{"compound": "B3N2P", "space_group": "Imm2, no. 44", "method": "BLYP", "electron effective mass [m_e]": 0.37}
{"compound": "Sc2InN3", "space_group": "Immm, no. 71", "method": "r2SCANh", "calculated smallest direct gap [eV]": 2.801}
{"compound": "Hf2CS", "space_group": "R3m", "method": "DFT-LDA", "formation energy [eV/atom]": -1.58}
{"compound": "WPt5", "space_group": "P-62m", "system": "+3% uniaxial strain along [1-100]", "method": "r2SCAN+SOC", "density of states within about 0.2 eV of the Fermi level [states/eV per atom]": 0.978, "energy relative to the unstrained cell [meV/atom]": 9.649, "uniaxial stress, positive in tension [GPa]": 6.186}
{"compound": "Cd2Au3Si", "space_group": "R-3m, no. 166", "method": "DFT-LDA", "remark": "without LO-TO splitting", "highest zone-center phonon [cm-1]": 367}
{"compound": "SrRu2Ga3", "space_group": "P6/mmm", "method": "HSE06 hybrid DFT", "density of states within about 0.2 eV of the Fermi level [states/eV per atom]": 0.359}
{"compound": "Al2Si2S3O3", "space_group": "P1, no. 1", "method": "r2SCAN meta-GGA", "hole mass (harmonic mean over directions) [m_e]": 1.255, "highest zone-centre vibration of the computed cell [cm⁻¹]": 869.4}
{"compound": "ordered CdSn0.5Si0.5P2", "space_group": "I-42m, no. 121", "method": "DFT (PBEsol)", "lowest optical phonon at the zone centre (negative if imaginary) [cm⁻¹]": 63.06}
{"compound": "Na2SiSeO6", "space_group": "R3, no. 146", "system": "at the lattice parameters of Na2SiTeO6", "method": "r2SCAN meta-GGA", "lowest optical phonon at the zone centre (negative if imaginary) [cm⁻¹]": 184.6, "mean electronic relative permittivity": 3.190, "long-wavelength refractive index (mean over directions)": 1.786, "birefringence (extraordinary less ordinary index)": -0.260}
{"compound": "Zr3Zn2In", "space_group": "P4/mmm", "method": "HSE06 hybrid DFT", "volume [Å³/atom]": 19.6}
{"compound": "Zn3PBrI2", "space_group": "Pm, no. 6", "method": "r2SCAN meta-GGA", "mean distance from the Zn site to its first shell of neighbours [Å]": 2.508}
{"compound": "TiCu2Ni2", "space_group": "I4/mmm", "method": "r2SCAN+rVV10", "formation energy [eV/atom]": -0.02}